{"compound": "hexagonal In2IrMg4Pt", "space_group": "P-6m2", "method": "HSE06 hybrid DFT", "DOS near E_F (about ±0.2 eV) [states/eV per atom]": 0.453}
{"compound": "LiCu3", "space_group": "Pm-3m", "method": "DFT-LDA", "DOS near E_F (about ±0.2 eV) [states/eV per atom]": 0.331}